Calculated properties

## amorphous oxide with a metal composition of In:Ga:Zn = 4:1:1, O atom (neighbours Ga at 2.01 Å (which has 6 O), In at 2.14 Å (5 O), In at 2.19 Å (6 O)), defect-free, quenched sample 5, rearranged to a lower form, 1 eV broadening, energy scale calibrated to ZnO's measured peak
r2SCAN with a full core hole results
remark: not checked against measurements; a learned potential made the glass
peak cross-section of the O K-edge absorption (1st of 5 peaks): 0.83 Mb
peak cross-section of the O K-edge absorption (2nd of 5 peaks): 0.72 Mb
peak cross-section of the O K-edge absorption (3rd of 5 peaks): 0.63 Mb
peak cross-section of the O K-edge absorption (4th of 5 peaks): 0.71 Mb
peak cross-section of the O K-edge absorption (5th of 5 peaks): 0.39 Mb

## 2H-WSe2 (P63/mmc) with O on 1% of the Se sites (3.2×10²⁰ cm⁻³), bulk layered crystal, periodic array of neutral dopants, at the undoped r2SCAN+rVV10 lattice, no spin-orbit coupling
LAK on r2SCAN+rVV10 geometries results
remark: not checked against measurements
dopant scattering potential for electrons (rms matrix element times cell volume, between states 0.76 Å⁻¹ apart and 0.01 eV from the band edge): 9 eV Å³

## pristine surface of amorphous Al2O3, surface O atom (bonded to 3 Al; 1.3 Å below the adsorbate-free surface's top heavy atom) beside intact adsorbed PH3, coverage 0.90 per nm²
r2SCAN ΔSCF on r2SCAN+rVV10 geometries results
remark: its lab check passed, but had no case like this; one small patch, and a learned potential made the glass
core-level O 1s binding energy (from the vacuum level of the adsorbate-free surface, calibrated to one measured line): 537.37 eV
core-level O 1s binding-energy shift (relative to the substrate's own line): 0.50 eV
initial-state part of the O 1s shift (relative to the substrate's own line): 0.51 eV
final-state (screening) part of the O 1s shift (relative to the substrate's own line): -0.01 eV

## W(110) with 0.9×10¹⁴ cm⁻² I adsorbed on the terrace, etch step *W + *I → WI(g) (the W is an adatom, and takes I from the terrace), 1.13 nm² cell
RPBE//r2SCAN+rVV10 results
remark: not checked against measurements
reaction energy (to the adsorbed products, before desorption): 0.15 eV

## gaseous SiF2(NMe2), name: (dimethylamido)difluorosilicon
binary-encounter-Bethe (BEB) theory on G0W0 levels//ωB97X-D3(BJ) results
remark: not checked against measurements
total electron-impact ionization cross section at 70 eV: 12.7 Å²
total electron-impact ionization cross section at 100 eV: 12.8 Å²
total electron-impact ionization cross section at 200 eV: 10.6 Å²
total electron-impact ionization cross section at 500 eV: 6.50 Å²
total electron-impact ionization cross section at 1000 eV: 4.01 Å²

## metathesis reaction SiH2I2 + SiH(CH3)3 → SiH3I + SiI(CH3)3 in the gas phase
PW6B95-D3(BJ)//ωB97X-D3(BJ) results
remark: not checked against measurements
reaction enthalpy at 298 K: -20.8 kJ/mol

## pristine anatase TiO2(101), C atom (bonded to H, N and C; one of 2 alike) of intact adsorbed pyrrole, coverage 0.86 per nm²
r2SCAN ΔSCF on r2SCAN+rVV10 geometries results
core-level C 1s binding energy (from the vacuum level of the adsorbate-free surface, calibrated to one measured line): 290.38 eV

## monoclinic HfO2 (space group P2_1/c), Fe_i defect, charge +2, 2 unpaired electrons
PBEsol results
remark: sensitive to a small gap between the defect's levels
stretching force constant between Fe and O (the 4 nearest O): 11.0 eV/Å²
stretching force constant between Fe and Hf (the 2 nearest Hf): 7.1 eV/Å²

## rhombohedral BaTiO3 (space group R3m), Pt_i defect, with the pure elements as reservoirs
HSE06 results
remark: a lower state may be missing; a hybrid suits this metal reservoir poorly; not checked against measurements
formation energy with Fermi level in mid gap: 3.87 eV
most stable charge with Fermi level in mid gap: 2 e
formation energy with Fermi level at valence band top (charge +4): -1.80 eV
formation energy with Fermi level at valence band top (charge +3): -1.26 eV
formation energy with Fermi level at valence band top (charge +2): -0.29 eV
formation energy with Fermi level at valence band top (charge +1): 3.29 eV

## a-Ga-Zn-O (cation ratio Ga:Zn = 2:1), O atom (bonded to 3 Ga; 2.80 Å from the defect) at interstitial H (charge -1; as a hydroxyl; nearest metals Ga at 2.2 Å, Ga at 2.2 Å, Zn at 2.4 Å, Ga at 2.9 Å and Ga at 3.1 Å)
r2SCAN results
remark: not checked against measurements; a learned potential made the glass; metals trap two of the electrons; without the cell's charged background, about 0.2 eV higher per unit of positive charge; with the core hole its sign may differ
initial-state O 1s binding-energy shift (relative to its element's mean in the defect-free film): 0.33 eV
initial-state O 1s binding-energy shift (relative to the same atom without the defect): -0.74 eV

## clean (110) surface of InP, reaction Sb(CH3)3(g) → Sb(CH3)2* + CH3* (dissociative adsorption; Sb(CH3)2 goes to the P atom and CH3 to the In atom) at two top atoms that face each other across a trough (bare In and bare P), 1.47 nm² cell
HSE06-D3(BJ)//r2SCAN+rVV10 results
remark: r2SCAN+rVV10 missed its lab check on barriers
activation barrier (from the adsorbed state): 1.19 eV
transition-state energy (relative to the separated reactants): -0.17 eV
reverse barrier: 0.74 eV

## oxygen vacancy with an added hydrogen atom near the interface of orthorhombic Hf0.5Zr0.5O2(100) deposited on amorphous Al2O3, 0.7 Å into the amorphous Al2O3 from interface 1
HISS results
remark: one site in one model; the passivant doesn't stay bonded at the defect; its depth differs with its charge; the same calculation in HSE06 missed its lab check
transition level above valence band of orthorhombic Hf0.5Zr0.5O2 (+3/+1): 3.42 eV

## CoSi2(110) slab with one Ni atom substituted at the Si site 1.9 Å below its Co/Si-terminated surface, Ni relaxes off the site
BEEF-vdW on rescaled rev-vdW-DF2 geometries results
remark: the same calculation in rev-vdW-DF2 missed its lab check on pure metals
substitution energy (Ni taken from ferromagnetic solid Ni, Si returned to solid Si): 0.70 eV
segregation energy (from the like site 3.8 Å deep, negative if this site is favored): -0.23 eV

## monoclinic Ga2O3, K_Ga defect, on the Ga site with 6 O neighbours at a mean 2.00 Å, net spin 1 μB at charge -1 and 0 μB at charge -2
HISS + one-dimensional multiphonon theory with HSE06 coupling results
remark: one charge is never the lowest (negative U); the host also self-traps holes; from an extrapolated curve; near or past the s-wave limit, so it only shows fast capture; such values missed their lab check badly, and real capture can be far faster
direct multiphonon capture cross-section at 300 K (hole capture at charge -2): 4.4e-15 cm²

## zinc-blende ZnSe, V_Se–V_Zn complex, in its lowest form at each charge
DD-r2SCAN results
remark: not checked against measurements
lowest principal value of the elastic dipole (positive if it expands the crystal) (charge +1, Fermi level at the valence band top): 0.8 eV
middle principal value of the elastic dipole (positive if it expands the crystal) (charge +1, Fermi level at the valence band top): 3.4 eV
highest principal value of the elastic dipole (positive if it expands the crystal) (charge +1, Fermi level at the valence band top): 4.8 eV

## splitting of surface-bound SiH3Cl into surface-bound SiH2Cl and H on the Co/Si-terminated (100) face of CoSi already carrying 3.4 CH2CHCH2 adsorbates per square nanometer, 1.17 nm² cell
rev-vdW-DF2 results
remark: this method missed its lab check on clean surfaces' barriers; the layer rearranges into a higher form than its reference, and a lower one may exist; it may split as it lands
activation barrier from the adsorbed reactant: 0.16 eV

## Ge (space group Fd-3m), titanium interstitial at the Lomer edge dislocation, Burgers vector 1/2⟨110⟩, line along ⟨110⟩, glide plane (001), core structure: 5/7 ring, one defect per 16.1 Å of line
HSE06 on r2SCAN geometries results
remark: the same calculation in r2SCAN missed its lab check in Si; may be much too strong, as the cell's other dislocations add to the shear; an electronic state is unsure; the crystal between the cell's cores is strongly sheared
binding energy to the dislocation (positive if they attract, Fermi level 12% of the way up the gap, charge +1 at the core and +2 in the bulk): 0.44 eV
binding energy to the dislocation (positive if they attract, charge +1): 0.52 eV

## reaction Al(EtCp)(CH3)2* → Al(EtCp)(CH3)* + CH3* on Al-terminated Ni2Al3(10-11)
r2SCAN+rVV10//rev-vdW-DF2 results
remark: this method puts whole depositions too far uphill; an adsorbate's ring lies on the surface, and has nearly left its metal
reaction energy (each species adsorbed separately): -0.11 eV

## a-In-Ga-O (cation ratio In:Ga = 3:1), O atom (bonded to 2 In and 1 Ga; 3.34 Å from the defect) at an O vacancy (charge +2; the missing O was bonded to 2 In and 1 Ga; nearest metals Ga at 2.1 Å, In at 2.5 Å, In at 2.7 Å, In at 3.1 Å and In at 3.2 Å)
r2SCAN results
remark: such values missed their lab check; a learned potential made the glass
quadrupole coupling C_Q of ¹⁷O: 5.26 MHz
field-gradient asymmetry η: 0.35

## beta-SiC, Si_C defect, net spin 1 μB at charge +1 and 0 μB at charge 0
HSE06 results
remark: the carrier changes its orbital on the way; from an extrapolated curve; such barriers missed their lab check, and real ones can be far lower
classical capture barrier from the configuration-coordinate curves (hole capture at charge 0): 0.00 eV

## gaseous Ni(OH)(hfac)⁺, doublet, cation of: (hexafluoroacetylacetonato)(hydroxo)nickel
ωB97X-D3(BJ) results
remark: a ground state's spin is unsure
zero-point energy: 2.157 eV

## I on IrSi(011) (b < a < c), Si-terminated and precovered with 8.9 Cl adatoms/nm², 1.57 nm² cell
rev-vdW-DF2 results
net Bader charge on the adsorbate: 0.10 e
work function change on adsorption: -0.13 eV
highest harmonic wavenumber of the adsorbate: 141 cm-1

## F/Si(100)-(2×1) (1 ML, one F per dimer atom), C atom (in CO2; bonded to 2 O, and to Si of the surface) of reacted CO2 (inserted into a surface Si-Si bond), coverage 0.85 per nm²
PBEsol ΔSCF on r2SCAN+rVV10 geometries results
remark: not checked against measurements; other products may be lower; less sure, as electrons probably drifted into a level that the hole pulls down
core-level C 1s binding-energy shift (relative to C bonded to 2 O in gaseous CO2): -3.86 eV

## interstitial boron at the coincidence boundary between IrAl(110) and the Ta-terminated (0001) surface of WC-type TaN, one solute atom per 1.14 nm², matched at 9:16 surface cells, rotated by 5.9°, TaN strained by -0.4% and -4.2%
PBEsol results
remark: not checked against measurements; an idealized interface, with no sites tried inside the TaN
segregation energy from an interstitial site in bulk IrAl (negative if bound) (most stable site): -4.16 eV

## low-density amorphous structure of InGaZnO4 at 5.24 grams per cubic centimetre, metal atom (of those within 4 Å) whose 1s level changes most at interstitial H (charge +1)
r2SCAN ΔSCF results
remark: not checked against measurements; a learned potential made the glass; some sites include a lasting rearrangement of the glass
scatter (1σ) of the core-level Zn 2p binding-energy shift (over 16 sites where that is Zn): 0.30 eV

## Zn2SnO4 (P4122) with Mo on 12.5% of the Zn sites (3.1×10²¹ cm⁻³), periodic array of neutral dopants, site beside 6 O, at the undoped r2SCAN lattice, no spin-orbit coupling
r2SCAN results
remark: not checked against measurements; one dopant per cell can't show mixed charge states
number of free electrons per dopant: 1

## Zn on Hf's site near the interface of amorphous HfO2 on amorphous InGaZn4O7, 1.7 Å into the amorphous HfO2 from interface 1, at a site bonded to 7 O
HSE06 results
remark: one site in one model
net spin moment (charge state -1): 1 μB
length of the Zn atom's shortest bond, to O (charge state -1): 1.876 Å
intrinsic atomic orbital (IAO) charge of the Zn atom (charge state -1): 1.49 e
largest Hirshfeld spin of one atom, on O (charge state -1): 0.47 μB

## diamond(100)-(2×1):F, one F per dimer carbon atom, etch step (*C)2(*CF)CF + HF(g) → (*C)2CF2 + *CHF (HF breaking the C-C dimer bond), 1.01 nm² cell
HSE06-D3(BJ)//r2SCAN+rVV10 with a ωB97M-V cluster correction results
remark: not checked against measurements
adsorption energy before reaction (negative if bound): -0.07 eV
reaction energy (from the separated reactants to the product): 5.75 eV

## wurtzite GaN, Sc_Ga–V_Ga complex, charge -2, spin 1/2, about C1 symmetry, nucleus: N with 3 Ga at 1.92 to 1.93 Å, with the most spin
r2SCAN on HSE06 geometries results
quadrupole coupling eQVzz/h of ¹⁴N: 3.62 MHz
net spin on the atom (in its Voronoi cell): 0.793 electrons

## gaseous SnMe(OH), name: hydroxo(methyl)tin
G0W0@ωB97X-D3(BJ)//ωB97X-D3(BJ) results
binding energy of occupied level 1 (counted from the highest, with levels of like energy grouped): 8.6 eV

## hydroxylated (0001) slab of hexagonal La2O3 (OH coverage: 10.0 nm⁻²), N atom (in C4H13HfN2O; bonded to 2 C and Hf; accepting an H bond from O; one of 2 alike) of the adsorbed product of the step O-Hf(NMe2)3* + H2O → O-Hf(NMe2)2(OH)* + HNMe2 (earlier: Hf(NMe2)4 binds at O-H and loses NMe2 as HNMe2), coverage 0.83 per nm²
PBEsol ΔSCF on r2SCAN+rVV10 geometries results
remark: not checked against measurements; one of several forms of this termination; the surface is metastable, as it has a lower form; the product may have lower forms; a little less sure, as it converged slowly
core-level N 1s binding-energy shift (relative to N bonded to 2 C and Hf in gaseous Hf(NMe2)4): -2.06 eV

## gas-phase protolytic ligand exchange between ScBr3 and CH3C(O)OH forming Sc(CH3C(O)O)Br2 and HBr
transition-state theory with Eckart tunneling on r2SCAN-D4//ωB97X-D3(BJ) results
remark: the same calculation in ωB97M-V missed its lab check on rates; in ωB97M-V at 300 °C it's limited by collisions, so only an upper bound; overstated, as the saddle lies below the reactants
log10 of the rate constant in cm³ molecule⁻¹ s⁻¹ (100 °C, high-pressure limit): -9.5
log10 of the rate constant in cm³ molecule⁻¹ s⁻¹ (200 °C, high-pressure limit): -9.5
log10 of the rate constant in cm³ molecule⁻¹ s⁻¹ (300 °C, high-pressure limit): -9.4
log10 of the rate constant in cm³ molecule⁻¹ s⁻¹ (400 °C, high-pressure limit): -9.4